1. monoclinic InP$_{3}$Sb$_{4}$ (Cm, no. 8), lattice parameters set to InB$_{3}$Sb$_{4}$ values: HISS calculated bandgap 0.00 eV
2. Ag6AsPS8 (Pm), -2.4% uniaxial strain along [100]: vdW-DF-cx calculated smallest valence-to-conduction band gap at the same k-point 0.789 eV
3. In2Sn2BiSb (P-4m2): HSE06 calculated bandgap 0.00 eV
4. rhombohedral Al$_{2}$PAs (R3m, no. 160): GFN1-xTB (tight binding) cell volume per atom 21.4 Å^3/atom
5. tetragonal FePtNi (I4mm, no. 107): PBEsol magnetic moment per atom 1.24 μB/atom
6. monoclinic Ca$_{5}$B$_{3}$O$_{9}$F (Cm, no. 8), +1.5% strain along [010], no Poisson relaxation: DD-r²SCANH calculated smallest valence-to-conduction band gap at the same k-point 8.017 eV
7. trigonal Mg$_{3}$Cu$_{3}$S$_{4}$Te$_{2}$ (P3m1, no. 156), under 4 GPa: PBEsol+DMFT highest long-lived on-site d-electron moment in the paramagnetic (PM) phase 0.031 μ_B, largest instantaneous d-shell magnetic moment 0.442 μ_B, effective mass enhancement 1.013
8. In5AlN3P3 (P3m1), +1.8% shear strain between [0001] and [1-100]: WC DOS within ~0.4 eV of E$_{F}$ 0.068 states/eV per atom, ΔE vs. the undeformed cell 0.573 meV/atom, stress in shear 0.520 GPa
9. SrGaB2O6 (R-3), -0.5% biaxial strain in the (0001) plane: PBEsol DOS within ~0.2 eV of E$_{F}$ 0.688 states/eV per atom, ΔE vs. the undeformed cell 0.280 meV/atom, average of the two in-plane principal stresses (tension taken as positive) -0.974 GPa
10. monoclinic Mg$_{2}$Sc$_{2}$MoWO$_{8}$ (C2/m, no. 12), under 10 GPa: PBEsol (remark: not the ground state) min. optical phonon freq. at Γ (imag. as negative) -377.6 1/cm
11. Ag2Ru5 (I4/mmm), on the lattice of Ag2Cu5: PBEsol (remark: without LO-TO splitting) top zone-centre optical mode 310 1/cm
12. Lu2ZrInO (P4/mmm, tetragonal): MACE-MPA-0 (machine-learned potential) (remark: without LO-TO splitting) top zone-centre optical mode 301 1/cm
13. tetragonal AgCuHgGeTe$_{4}$ (I$\bar{4}$, no. 82): PBEsol (remark: without LO-TO splitting) top zone-centre optical mode 215 1/cm
14. hexagonal TiPtAl (P6$_{3}$/mmc, no. 194), uniaxial [11$\bar{2}$0] strain of +2.4%: PET-MAD-S 1.6 (machine-learned potential) cell volume per atom 15.3 Å^3/atom
15. monoclinic Zn$_{2}$Ga$_{2}$Sn$_{2}$Sb$_{5}$P (C2, no. 5): PBEsol calculated bandgap 0.00 eV
16. InAl4Sb5 (Cm): PET-OMat-S+D3(BJ) (machine-learned potential) formation energy from the elements -0.05 eV atom⁻¹
17. rhombohedral Sn$_{6}$PbSi$_{3}$ (R3m, no. 160), lattice parameters set to Sn$_{6}$GeSi$_{3}$ values: HSE06 DOS within ~0.2 eV of E$_{F}$ 0.100 states/eV per atom
18. monoclinic WAlO$_{4}$ (C2/m, no. 12): r2SCAN min. optical phonon freq. at Γ (imag. as negative) 158.0 1/cm
19. tetragonal HfFeNiSi$_{2}$ (I$\bar{4}$m2, no. 119), uniaxial [001] strain of -2.4%: MS-B86bl DOS within ~0.2 eV of E$_{F}$ 0.506 states/eV per atom, ΔE vs. the undeformed cell 7.154 meV/atom, σ (uniaxial, tension positive) -6.754 GPa
20. Co3Al2Ge2 (Immm): r2SCAN (remark: without LO-TO splitting) top zone-centre optical mode 390 1/cm
21. rhombohedral KLaAg$_{2}$I$_{6}$ (R3, no. 146): PBEsol (remark: doubtful) orientationally averaged effective hole mass (harmonic average) 0.860 m_e
22. rhombohedral Sn$_{2}$GeSi$_{2}$ (R$\bar{3}$m, no. 166), +0.8% (0001) biaxial strain: r²SCAN+SOC cell volume per atom 26.5 Å^3/atom
23. tetragonal Pt$_{2}$CuAl (P4/mmm, no. 123): HSE06 (remark: doubtful: it includes the strain energy of another functional's geometry) formation energy from the elements -0.85 eV atom⁻¹
24. α-GeTe (R3m, no. 160): WC calculated smallest valence-to-conduction band gap at the same k-point 0.527 eV